First-principles data

Calculations on a sheet of Ge2SSe (Pmc21) (2 layers) with LDA (remark: doubtful) yield an electron affinity of 3.94 eV.
Calculations on the (010) surface of Pb5SSe4 (Immm) (9.3 Å film) with PBE yield an electron affinity of 3.70 eV.
Calculations on the (11-20) CdPbSTe surface (R3m) (4.2-Å-thick slab) with r²SCAN yield an electron affinity of 3.29 eV.
Calculations on the (110) facet of orthorhombic tridymite (silicon dioxide) (C2221) (4.4-Å-thick slab) with PBE yield an electron affinity of 2.97 eV. Measurements on SiO2 (amorphous) find an electron affinity of 0.9 eV (298 K).
With HSE06, we obtain for the (11-20) surface of Ge3Si (P3m1) (7.9 Å film, hydrogen-capped) an electron affinity of 3.01 eV.
Calculations on a 2D form of ordered In0.5Ga0.5Se (P-3m1) (layer count 1) with r²SCAN+D4 (remark: doubtful) yield an electron affinity of 4.33 eV.
With PBEsol0, we obtain for the (11-20) ordered Si0.5Ge0.5 surface (P3m1) (6.0 Å layer with hydrogen surface passivation) an electron affinity of 2.72 eV.
Calculations on the (100) ordered Mg0.75Zn0.25O surface (I4/mmm) (8.5-Å-thick slab) with LDA yield an electron affinity of 2.58 eV.
With HSE06@PBE, we obtain for a thin film exposing the (110) face of ZnTe (zinc telluride) (~9 Å thick) an electron affinity of 3.20 eV.
Calculations on a 2D form of ordered In0.5Al0.5S0.5Se0.5 with PBEsol (remark: doubtful) yield an electron affinity of 3.59 eV.
With LDA, we obtain for the (010) GaBAl2As2Sb2 surface (Cm) (10.0-Å-thick slab) an electron affinity of 4.50 eV.
Calculations on the (10-10) surface of ScInN2 (R-3m) (3.8 Å film) with PBEsol yield an electron affinity of 4.00 eV.